According to r2SCAN, the point defect In_Sb in BaSbAs2 [C2/m] (1 out of 8) has a ΔE_sub of 0.5 eV.
At the r2SCAN level, Ga substituting for Be in Be2Ge2P3As [C2] (1 in 8) shows a ΔE_sub of 1.0 eV.
At the LDA level, the neutral point defect V_Ag in Mg3Pd2Ag3 [P-62m] (simulation box of 24 atoms) shows a density of states within about 0.4 eV of the Fermi energy of 0.324 states/eV per atom.
At the r2SCAN level, the point defect Ge_Ta in ditantalum silicide (Ta2Si) [I4/mcm] (1 out of 16) shows a density of states within about 0.4 eV of the Fermi energy of 0.527 states/eV per atom.
At the PBEsol level, a neutral In vacancy in Y5InAl2 [Fmmm] (32-atom cell, from the pure elements) shows an energy of formation of 2.7 eV.
At the vdW-DF2 level, the (010) face of TaIr5 [Cmmm] (17.4-Å-thick slab) shows a density of states within about 0.2 eV of the Fermi energy of 0.913 states/eV per atom.
According to PBEsol, the (010) surface of YHOSe [P21/m] (17.8 Å film) has an electron affinity of 2.5 eV.
At the r2SCAN level, the point defect Ti_Hf (next to 3 Al, 12 Mn and 1 Nb) in Hf2NbMn8Al [P3m1] (1 out of 6) (remark: doubtful: the cells may be in different spin or electronic states, so their differences needn't come from the stated change) shows a density of states within about 0.4 eV of the Fermi energy of 0.788 states/eV per atom, a near-EF spin polarization of -23.10 %, a net spin magnetic moment per cell of 68.59 μB and a maximum local spin moment of 3.577 μB.